epi-Si0.5Ge0.5 on (001) Si with no strain relaxation, Ge atom (bonded to 1 Si at 2.41 Å and 2 Ge at 2.46 to 2.53 Å; 2.0 Å from the defect's centre; 4.8 Å into the Si0.5Ge0.5 from the interface) at a Ge vacancy (charge -1; spin moment 1 μB; 3.5 Å into the Si0.5Ge0.5 from the interface) in a stack | PBEsol ΔSCF on HSE06 geometries (remark: atoms' shifts narrowly missed their lab check; one small model of the interface) | Ge 2p initial-state shift with respect to the average binding energy in the interior of the Si0.5Ge0.5 without the defect -0.49 eV | Ge 2p final-state shift vs. the average peak position in the interior of the pristine Si0.5Ge0.5 -0.20 eV